Simulation summary

crystal	space group	case	method	theoretical energy gap between occupied and unoccupied states [eV]
Al3PAsSb	No. 156	Si-on-As substitution (Si_{As}) (site 1 of 2), 1 in 8	GGA-PBEsol	0.000